DFT results

We ran DD-PBE0 on HSE06 geometries on a W-on-Hf substitution (W<sub>Hf</sub>) in monoclinic hafnium(IV) oxide (charge -1, spin 3/2, about C1 symmetry, nucleus: W with 7 O at 2.03 to 2.72 Å, part of the defect and with the most spin) (remark: transition-metal guests' couplings missed their lab check; the orbital term is left out, and may be large; the isotropic part lacks core polarization) and found that its dipolar hyperfine constant T(¹⁸³W) (A∥ = A<sub>iso</sub> + 2T) is 1.79 MHz.

When W on In's site next to a vacancy of In in InGaZnO4 (P2/m) (Ga and Zn ordered in rows, charge +1, spin 1/2, on the In site with 6 O at a mean 2.19 Å and the In site with 6 O at a mean 2.19 Å, about C1 symmetry, nucleus: W with 6 O at 1.80 to 2.17 Å, part of the defect, 5.23 Å from the atom with the most spin) is calculated with r2SCAN on HSE06 geometries (remark: transition-metal guests' couplings missed their lab check; the isotropic part lacks core polarization; in a test radical the isotropic part was over 25% off the all-electron value), the dipolar hyperfine constant T(¹⁸³W) (A∥ = A<sub>iso</sub> + 2T) is 0.02 MHz.